Zr5Os3C (P4/mmm, no. 123) was studied in DFT (r2SCAN), where its magnetic moment per atom equals 0.00 μB per atom. Ga2Ge7 (P-3m1, no. 164) was studied in DFT (r2SCAN), where its average volume per atom equals 22.2 Å³ per atom. Within DFT (r2SCAN), Pt3AgO (Pm) is found to have a magnetic moment per atom of 0.00 μB per atom. CaSnO2(C2O4) (Cmmm) was studied in DFT (r2SCAN), where its calculated minimum direct band gap equals 2.63 eV. Tl2Sn2TaO5 (Pc, no. 7) was studied in DFT (r2SCAN), where its formation enthalpy equals -1.77 eV per atom. When Mn3Pt (Pm-3m) is measured, the bulk modulus is 111 GPa. Within DFT (r2SCAN), Mn3Pt (P6_3/mmc, no. 194) is found to have a bulk modulus B_0 of 120 GPa. Ge3C3Sb2 (P-3m1, no. 164) was studied in r²SCAN+rVV10, where its formation enthalpy equals 0.16 eV per atom. ScSb3Te6 (P2_1/m, no. 11) was studied in r²SCAN+rVV10, where its average volume per atom equals 32.4 Å³ per atom.